Simulation summary

Ba₂Pd₃Ga₄Ge in P4̄m2, No. 115 was studied in r²SCAN, where its calculated band gap equals 0.00 eV.

La2Ru2Al in Cmce was studied in r²SCAN, where its interband imaginary permittivity ε″ at 0.5 eV equals 30, its interband imaginary permittivity ε″ at 0.75 eV equals 33, its interband imaginary permittivity ε″ at 1 eV equals 31, its interband imaginary permittivity ε″ at 1.25 eV equals 27, its interband imaginary permittivity ε″ at 1.5 eV equals 35 and its interband imaginary permittivity ε″ at 2 eV equals 27.

Y₂CuGe in Amm2, No. 38 was studied in r²SCAN, where its Y 4d electron count per atom (filled states) equals 2.0, its mean energy of the filled yttrium 4d states measured from the Fermi level equals -1.95 eV, its Cu 3d electron count per atom (filled states) equals 9.7, its mean energy of the filled copper 3d states measured from the Fermi level equals -3.29 eV, its Ge 4s electron count per atom (filled states) equals 1.4 and its mean energy of the filled germanium 4s states measured from the Fermi level equals -8.64 eV.

Sc₄CuAl₁₂ in Im3̄m, No. 229 was studied in r²SCAN, where its unscreened Drude plasma energy equals 3.52 eV, its lowest plasmon energy equals 15.44 eV, its localised surface plasmon Q factor (−ε_1/ε_2) for 633 nm light equals 0.04, its total solar absorptance of an opaque surface equals 37 %, its light transmittance τ_v of a 10 nm layer equals 15 % and its avg. Im ε_inter for λ from 800 to 2500 nm equals 44.

Within r²SCAN, Zr₃Ru in Immm, No. 71 is found to have a hyperbolic bandwidth of 0.00 eV and an avg. Im ε_inter for λ from 800 to 2500 nm of 39.

Within HSE, CaSc₂Se₃ in Immm, No. 71 is found to have a calculated band gap of 0.00 eV.

Within HSE, LiSr2NH2 in Pnma is found to have a calculated band gap of 2.37 eV.

Within r²SCAN+rVV10, Ag(C₆H₄N₂)₂(NO₃) in C2, No. 5 is found to have a mean Ag Bader volume of 20.1 Å3, a mean C Bader volume of 10.0 Å3, a mean O Bader volume of 14.5 Å3, a mean N Bader volume of 15.1 Å3 and a mean H Bader volume of 5.6 Å3.